{"formula": "Ag2Al", "sg": "Pmmn, No. 59", "case": "-1% equibiaxial strain in (001)", "xc": "DFT-PBEsol", "average DOS within approximately ±0.2 eV of the Fermi level [states/eV per atom]": 0.314, "E(ε) − E(0) [meV per atom]": 1.500, "average in-plane normal stress (+ tensile, − compressive) [GPa]": -1.606}
{"formula": "CoNb4NiW2", "sg": "R-3m, No. 166", "xc": "DFT (r2SCAN)", "average DOS within approximately ±0.2 eV of the Fermi level [states/eV per atom]": 0.843, "near-E_F spin polarization [%]": 1.90, "maximum local spin moment [μ_B]": 1.633}
{"formula": "Ge4Ni7Pt", "sg": "P-3m1, No. 164", "xc": "DFT (r2SCAN)", "ΔH_f [eV atom⁻¹]": -0.24}
{"formula": "Co4Fe5Pd", "sg": "P4/mmm, No. 123", "xc": "DFT-PBEsol", "net spin moment [μ_B/atom]": 2.09}
{"formula": "Ca2Ag7AuP4", "sg": "Pm", "case": "+1.2% biaxial strain in the (001) plane", "xc": "DFT-PBEsol", "volume per atom [Å3/atom]": 18.2}
{"formula": "Be2Zn3S3Te2", "sg": "R3m", "xc": "hybrid DFT (HSE06)", "CBM effective mass [mₑ]": 0.23}
{"formula": "Ca2O4Sn", "sg": "Pbam, No. 55", "case": "+1.5% equibiaxial strain in (001)", "experiment": "unstrained Ca2O4Sn (Pbam): band gap = 5.05 eV", "xc": "WC", "theoretical minimum direct band gap [eV]": 2.790}
{"formula": "Mg5Pt3", "sg": "Cmmm, No. 65", "xc": "optPBE-vdW", "ΔH_f [eV atom⁻¹]": -0.73}
{"formula": "Hf4N3", "sg": "R-3m, No. 166", "xc": "RPA@r2SCAN", "ΔH_f [eV atom⁻¹]": -1.58}
{"formula": "CaGePd3", "sg": "Imma, No. 74", "case": "constrained to the BaPd3Ge lattice", "xc": "DFT (r2SCAN)", "mean NN distance [Å]": 2.608, "average distance from the Ca site to its 15 nearest neighbors [Å]": 3.441}
{"formula": "IrNi2Si4V2", "sg": "P3m1, No. 156", "xc": "DFT (r2SCAN)", "average DOS within approximately ±0.2 eV of the Fermi level [states/eV per atom]": 0.379, "near-E_F spin polarization [%]": 22.01, "maximum local spin moment [μ_B]": 1.003}
{"formula": "B4NP2Sb", "sg": "P3m1", "xc": "DFT (r2SCAN)", "volumetric mass density [g/cm³]": 4.213, "mean NN distance [Å]": 1.870, "a-axis lattice constant [Å]": 3.214, "cell length c [Å]": 10.62, "average B-site bond length (first coordination sphere) [Å]": 1.954}
{"formula": "AuRh7", "sg": "Fm-3m, No. 225", "xc": "hybrid DFT (HSE06)", "ΔH_f [eV atom⁻¹]": 0.14}
{"formula": "ordered In0.2Al0.8P0.4As0.6", "sg": "Imm2, No. 44", "xc": "DFT-PBEsol", "volume per atom [Å3/atom]": 22.8}
{"formula": "Sb3Ga3N5As", "sg": "P3m1", "xc": "PBEsol+D3(BJ)", "average DOS within approximately ±0.4 eV of the Fermi level [states/eV per atom]": 0.216}
{"formula": "Tl2Ga2S3Te", "sg": "Pm", "xc": "DFT-PBEsol", "polycrystalline shear modulus in the Voigt-Reuss-Hill approximation [GPa]": 19.34, "E_VRH [GPa]": 48.57, "polycrystalline Poisson's ratio ν (Hill average)": 0.256, "longitudinal sound velocity v_l (polycrystalline) [km/s]": 2.987, "polycrystalline transverse sound velocity [km/s]": 1.710, "elastic Debye temperature θ_D [K]": 195.5}
{"formula": "vacancy-ordered double perovskite Cs2PtCl6", "sg": "Fm-3m", "case": "+1.6% uniaxial strain along [110], other dimensions held", "xc": "WC", "remark": "doubtful", "hole effective mass (harmonic mean over directions) [mₑ]": 3.247}
{"formula": "Pt2Pb3", "sg": "P-3m1", "xc": "DFT (r2SCAN)", "bulk modulus [GPa]": 74}
{"formula": "Ga3Zn", "sg": "P4/mmm, No. 123", "case": "uniaxial strain ∥ [110]: +1%", "xc": "DFT (r2SCAN)", "theoretical bandgap energy [eV]": 0.00}
{"formula": "cubic SnTe", "case": "ε = -2.4% along [001], all other strain components zero", "xc": "hybrid DFT (HSE06)", "E(ε) − E(0) [meV per atom]": 9.005, "applied uniaxial stress (σ > 0 for tension) [GPa]": -6.882}
{"formula": "Zn3MnO4", "sg": "Pmmm", "xc": "PBEsol+DMFT", "long-time d-shell moment in the paramagnet (maximum over sites) [μ_B]": 4.831, "maximum instantaneous local moment of a d shell [μ_B]": 4.848}
{"formula": "As4GeS8", "sg": "F-43m, No. 216", "case": "at 4.5 GPa", "xc": "PBE0", "theoretical minimum direct band gap [eV]": 2.857, "median photon energy of the optical transitions [eV]": 5.265}
{"formula": "Hf3In2N4", "sg": "P-3m1, No. 164", "xc": "DFT (r2SCAN)", "average DOS within approximately ±0.2 eV of the Fermi level [states/eV per atom]": 0.189}
{"formula": "ZrTiV3Ni", "sg": "R3m", "xc": "hybrid DFT (HSE06)", "ΔH_f [eV atom⁻¹]": -0.08}
{"formula": "Cs2PtC6N6", "sg": "P-31m", "xc": "DFT (LDA)", "remark": "doubtful: it includes the strain energy of another functional's geometry", "ΔH_f [eV atom⁻¹]": 0.05}
{"formula": "CoIrV6", "sg": "I4/mmm, No. 139", "xc": "PET-OMat-S (machine-learned potential)", "volume per atom [Å3/atom]": 13.2}
{"formula": "Sr4CdS5", "sg": "I4/mmm", "xc": "TASK", "theoretical bandgap energy [eV]": 2.80}
{"formula": "CoNi4PtW6", "sg": "Amm2, No. 38", "xc": "DFT-PBEsol", "average DOS within approximately ±0.4 eV of the Fermi level [states/eV per atom]": 0.786}
{"formula": "Mg2Ga2S2Se3", "sg": "P-3m1", "xc": "SevenNet-l3i5+D3(BJ) (machine-learned potential)", "volume per atom [Å3/atom]": 21.8}
{"formula": "CoCu3", "sg": "Pm-3m, No. 221", "case": "all spins aligned parallel", "xc": "DFT (LDA)", "volume per atom [Å3/atom]": 10.7}
{"formula": "Al4Ir3Pt", "sg": "Im-3m, No. 229", "xc": "HISS", "average DOS within approximately ±0.2 eV of the Fermi level [states/eV per atom]": 0.275}
{"formula": "B2 CoSi", "case": "uniaxial strain ∥ [001]: -0.8%", "xc": "GW (G₀W₀@PBEsol)", "theoretical bandgap energy [eV]": 0.00}